DFT results

crystal & case & method & remark & result \\
\hline
gaseous InMe2Et & name: ethyldimethylindium & ωB97M-V//ωB97X-D3(BJ) & - & energy of the optimised cation relative to the vertically ionised molecule -1.05 eV \\
gaseous CFBr3 & name: tribromofluoromethane & ωB97M-V//ωB97X-D3(BJ) & - & energy change on relaxation and rearrangement of the cation after vertical ionization -0.31 eV; E(anion//anion) − E(anion//neutral) -1.02 eV \\
gaseous Ca(O2CH)2 & name: bis(formato)calcium & ωB97M-V//ωB97X-D3(BJ) & - & energy change on relaxation and rearrangement of the cation after vertical ionization -1.12 eV \\
gaseous CHF2CF2 & name: 1,1,2,2-tetrafluoroethyl radical & ωB97M-V//ωB97X-D3(BJ) & - & energy of the optimised cation relative to the vertically ionised molecule -1.39 eV; E(anion//anion) − E(anion//neutral) -1.06 eV \\
gaseous SbHF & name: fluorohydridoantimony & ωB97M-V//ωB97X-D3(BJ) & - & energy of the optimised cation relative to the vertically ionised molecule -0.06 eV; E(anion//anion) − E(anion//neutral) -0.08 eV \\
gaseous SeS & name: selenium monosulfide & ωB97M-V//ωB97X-D3(BJ) & - & energy of the optimised cation relative to the vertically ionised molecule -0.10 eV; E(anion//anion) − E(anion//neutral) -0.16 eV \\
gaseous GeCl4(py) & name: tetrachloro(pyridine)germanium & ωB97M-V//ωB97X-D3(BJ) & DFT may falsely share the charge between the ion's pieces & energy change of the cation on relaxation from the neutral geometry (cation consists of weakly bound fragments) -1.28 eV \\
gaseous SnCl4(NCMe) & name: (acetonitrile)tetrachlorotin & ωB97M-V//ωB97X-D3(BJ) & - & energy of the optimised cation relative to the vertically ionised molecule -1.20 eV; adiabatic minus vertical energy of the anion (relaxed anion is a loose complex of fragments) -1.84 eV \\
gaseous SiMe3(NEtMe) & name: (ethylmethylamino)trimethylsilane & ωB97M-V//ωB97X-D3(BJ) & - & energy of the optimised cation relative to the vertically ionised molecule -0.46 eV \\
gaseous MoMeF & name: fluoro(methyl)molybdenum & ωB97M-V//ωB97X-D3(BJ) & - & energy of the optimised cation relative to the vertically ionised molecule -0.11 eV \\
gaseous NbI3 & name: niobium triiodide & ωB97M-V//ωB97X-D3(BJ) & - & energy of the optimised cation relative to the vertically ionised molecule -0.09 eV; E(anion//anion) − E(anion//neutral) -0.31 eV \\
gaseous CHF2CH2 & name: 2,2-difluoroethyl radical & ωB97M-V//ωB97X-D3(BJ) & - & energy change on relaxation and rearrangement of the cation after vertical ionization -2.77 eV; adiabatic minus vertical energy of the anion (relaxed anion is a loose complex of fragments) -1.07 eV \\
gaseous Ir(iPr-amd)(CO) & name: carbonyl(N,N'-diisopropylacetamidinato)iridium & ωB97M-V//ωB97X-D3(BJ) & - & energy of the optimised cation relative to the vertically ionised molecule -0.31 eV; E(anion//anion) − E(anion//neutral) -0.39 eV \\
gaseous InMe2I & name: iododimethylindium & ωB97M-V//ωB97X-D3(BJ) & - & energy of the optimised cation relative to the vertically ionised molecule -0.36 eV \\
gaseous TaI4 & name: tantalum tetraiodide & ωB97M-V//ωB97X-D3(BJ) & - & energy of the optimised cation relative to the vertically ionised molecule -0.08 eV; E(anion//anion) − E(anion//neutral) -0.31 eV \\
gaseous VCl3(NCO) & name: trichloro(isocyanato)vanadium & ωB97M-V//ωB97X-D3(BJ) & - & energy of the optimised cation relative to the vertically ionised molecule -0.37 eV; E(anion//anion) − E(anion//neutral) -0.60 eV \\
gaseous CoCl3 & name: cobalt trichloride & ωB97M-V//ωB97X-D3(BJ) & - & energy change on relaxation and rearrangement of the cation after vertical ionization -0.83 eV; E(anion//anion) − E(anion//neutral) -0.37 eV \\
gaseous MnBr & name: manganese monobromide & ωB97M-V//ωB97X-D3(BJ) & - & energy of the optimised cation relative to the vertically ionised molecule -0.15 eV; E(anion//anion) − E(anion//neutral) -0.08 eV \\
gaseous Mo(iPrCp)2 & name: bis(isopropylcyclopentadienyl)molybdenum & ωB97M-V//ωB97X-D3(BJ) & - & energy of the optimised cation relative to the vertically ionised molecule -0.16 eV; E(anion//anion) − E(anion//neutral) -0.03 eV \\
gaseous CHF2CF2CHF2 & name: 1,1,2,2,3,3-hexafluoropropane & ωB97M-V//ωB97X-D3(BJ) & - & energy of the optimised cation relative to the vertically ionised molecule -1.02 eV \\
gaseous NbF4 & name: niobium tetrafluoride & ωB97M-V//ωB97X-D3(BJ) & - & energy of the optimised cation relative to the vertically ionised molecule -0.87 eV \\
gaseous CuCl(NH3) & name: amminechlorocopper & ωB97M-V//ωB97X-D3(BJ) & - & energy of the optimised cation relative to the vertically ionised molecule -0.07 eV; E(anion//anion) − E(anion//neutral) -0.01 eV \\
gaseous WCl2Br3 & name: tribromodichlorotungsten & ωB97M-V//ωB97X-D3(BJ) & - & energy of the optimised cation relative to the vertically ionised molecule -0.18 eV; E(anion//anion) − E(anion//neutral) -0.33 eV \\
gaseous GeH2FCl & name: chlorofluorogermane & ωB97M-V//ωB97X-D3(BJ) & - & energy of the optimised cation relative to the vertically ionised molecule -0.30 eV \\